Formula & Space group & Case & Functional & Remark & Result \\
\hline
SiO2 on (110)-oriented Si & - & O atom (bonded to 1 Si at 1.60 Å and 1 Sb at 1.94 Å with an angle of 149°; bonded to the added Sb; 1.9 Å into the amorphous SiO2 from the interface) at a Si dangling bond (backed by two O and one Si) with Sb in place of the Si (charge 0; 1.7 Å into the amorphous SiO2 from the interface) in a stack & PBEsol ΔSCF on HSE06 geometries & atoms' shifts narrowly missed their lab check; one small model of the interface & ΔEB(O 1s) relative to the same atom in the defect-free system -0.92 eV; O 1s core-level shift in the initial-state approximation, with respect to the same atom in the absence of the defect -0.36 eV; ΔEB^final(O 1s), screening term only, vs. the same atom without the defect -0.56 eV \\
Si (001) (2×1 phase, H-capped elsewhere) & - & band of the bend of GeH bonded to three Si (2 modes per cell) at the reacting site before the step Br* + H* → HBr(g) (at neighbouring atoms of two dimers in one row (Ge-Br and Ge-H)), 2.4 nm² cell & rev-vdW-DF2 & not checked against measurements & out-of-plane IR intensity per cell 0.1 km/mol \\
GaAs & F-43m & carbon on the gallium sublattice at the Ga-core Lomer dislocation, Burgers vector 1/2⟨110⟩, line along ⟨110⟩, glide plane (001), core structure: 5/7 ring, one defect per 16.0 Å of line & r2SCAN & the crystal between the cell's cores is strongly sheared & dNN(C) at the dislocation core, q = +1 2.03 Å; Löwdin Q(C), core site, charge state +1 -0.50 e; core-centre distance of the minimum-energy site, charge +1 4.4 Å; ΔV/V (Voronoi) of its most favorable site in the clean core (q = +1) -10.6 % \\
a bilayer of SnSSe (Se-Sn-S from the bottom) on ZrS2 in AbC BaC stacking & - & sites lettered from the bottom, anions in capitals, strained to a common lattice & optB86b-vdW & not checked against measurements & potential step (top vacuum minus bottom vacuum) -305.2 mV; in-plane rigid-layer mode frequency 12.9 cm^-1; rigid-layer breathing mode frequency 33.9 cm^-1 \\
α-cristobalite SiO2(101) surface with 4.9 single silanols/nm² & - & etch step (*O)3Si(NH2) + HF(g) + H2O(g) → (*O)3SiF + H2O(g) + NH3(g) (HF replacing NH2, with H2O as the proton's relay), 1.63 nm² cell & r²SCAN+rVV10 & not checked against measurements; a proton is already shared or passed in the adsorbed state; other bonds change too & energy of co-adsorption of both molecules prior to reaction (exothermic negative) -1.65 eV \\
clean β-Ga2O3(010) surface & - & band of the symmetric Si-C stretch of CH3 bonded to Si (one mode per cell) at the reacting site after the step SiMe3(NMe2) → SiMe3* + NMe2*, 1.4 nm² cell & PBEsol & not checked against measurements; the product may have lower forms; rough, from few k-points & in-plane IR intensity per cell (x + y) 17 km/mol \\
barrier-top configuration for Cl diffusion into tetragonal MoSi2(112) (Si-terminated) & - & 1.2 Cl atoms/nm², between its most stable site on the surface and that up to 2.15 Å deep & rev-vdW-DF2 & the saddle leads to a state with a displaced host atom & largest atomic displacement in the host lattice 1.73 Å; host-lattice strain energy 5.69 eV \\
amorphous In-Ga-Zn oxide (In:Ga:Zn = 2:1:3) & - & O atom (of a hydroxyl; neighbours Zn at 2.02 Å (which has 5 O), In at 2.17 Å (6 O), Zn at 2.18 Å (5 O); H at 0.981 Å; 0.98 Å from the defect) at interstitial H (charge +1; as a hydroxyl; nearest metals Zn at 2.4 Å, Ga at 2.4 Å, In at 2.4 Å, Zn at 2.6 Å and In at 2.7 Å) & r2SCAN & such values missed their lab check; a learned potential made the glass; includes a lasting rearrangement of the glass & nuclear quadrupole coupling constant C_Q of ¹⁷O -4.74 MHz; quadrupolar asymmetry parameter ηQ 0.73 \\
a single Mg adatom on Ru(0001), with a quarter layer of O in hcp hollows (2×2) & - & unreacted with the surface & PBEsol & the same calculation in r2SCAN+rVV10 missed its lab check & Eb = E_slab + E_atom − E_slab+atom 2.36 eV \\
4H-SiC with SiO2 films on its polar faces & - & O atom (bonded to 3 Si at 1.74 to 1.81 Å; 4.7 Å from the defect's centre; 5.6 Å into the amorphous SiO2 from the interface at the C face (000-1) of 4H-SiC) at an O vacancy (charge +2; 2.5 Å into the amorphous SiO2 from the interface at the C face (000-1) of 4H-SiC) in a stack & HSE06 ΔSCF & atoms' shifts narrowly missed their lab check; one small model of the interface; atoms move off their sites; not converged with the cell's size & O 1s BE shift (reference: mean peak position inside the amorphous SiO2, defect absent) 2.98 eV \\
wurtzite GaN & P63mc & Fe at the Ga position next to P at the N position, charge +1, spin 2, about C3v symmetry, nucleus: Ga with 4 N at 1.94 to 1.99 Å, 4.76 Å from the atom with the most spin & PBEsol on HSE06 geometries & may be spin-contaminated; the isotropic part lacks core polarization & isotropic hyperfine parameter a(⁶⁹Ga) 0.75 MHz; dipolar hyperfine coupling T(⁶⁹Ga) (A∥ = A_iso + 2T) 0.30 MHz \\
amorphous Ga-Zn-O with Ga:Zn = 1:5 & - & O atom (of a hydroxyl; neighbours Zn at 1.99 Å (which has 4 O), Zn at 2.00 Å (5 O), Zn at 2.07 Å (5 O); H at 1.008 Å; 1.01 Å from the defect) at interstitial H (charge +1; as a hydroxyl; nearest metals Zn at 2.4 Å, Zn at 2.5 Å, Zn at 2.5 Å, Zn at 2.6 Å and Zn at 2.8 Å) & r²SCAN with half a core hole & such values missed their lab check; a learned potential made the glass; includes a lasting rearrangement of the glass & E_onset(with defect) − E_onset(without defect) for the same atom's O K-edge absorption 1.92 eV; shift in the center of gravity of the O K-edge absorption relative to the same atom without the defect 1.68 eV \\
(110) surface of MgF2 & - & ligand transfer F* + BCl3 → Cl* + BFCl2, which hands Cl to a top Mg atom (originally bonded to 5 F; already with 1 Cl in place of as many F), 1.58 nm² cell & HSE06-D3(BJ)//r²SCAN+rVV10 & not checked against measurements & adsorption energy before reaction (negative if bound) -1.10 eV; energy change from the separated reactants to the products as adsorbed, desorption not included -0.37 eV \\
5-fold site on the ScF3(100) surface & - & reaction Sc* + 3 F* + 3 iPrOH(g) → Sc vacancy + Sc(OiPr)3(g) + 3 HF(g) at a top Sc atom (originally bonded to 5 F), 1.62 nm² cell & RPBE//r²SCAN+rVV10 & r2SCAN+rVV10 missed its lab check on which materials etch; includes a rearrangement of the surface; the vacancy's form may be peculiar to r2SCAN+rVV10 & overall reaction energy per atom removed 6.40 eV \\
ZrN & Fm-3m & under a constant hydrostatic tension of 2 GPa, in tension along [111], other stresses relaxed, stress and strain counted from the hydrostatic state & RPBE & not checked against measurements; in r2SCAN an instability sets in before the peak & ideal strength in tension (first peak of the true stress vs. strain curve) 79.4 GPa; ε_eng at peak tensile stress 42.5 % \\
clean hexagonal La2O3(0001) & - & surface O atom (bonded to 2 La, and to C of the adsorbate; 1.6 Å above the adsorbate-free surface's top heavy atom) beside reacted hexafluorobutadiene (split into 3 × F (on La) and C4F3 (on La and O)), coverage 0.83 per nm² & r²SCAN ΔSCF on r²SCAN+rVV10 geometries & its lab check passed, but had no case like this; other products may be lower; a little less sure, as it converged slowly & BE(O 1s) relative to E_vac of the surface prior to adsorption (single-line experimental calibration) 537.75 eV \\